DFT results

According to B2GP-PLYP-D3(BJ)//ωB97X-D3(BJ), the gas-phase ion-pair formation e⁻ + Se(NEtMe)2 → Se(NEtMe)⁻ + NEtMe⁺ (rearranged) + e⁻ (remark: not checked against measurements) has a thermochemical reaction threshold ΔE(0 K) of 5.52 eV.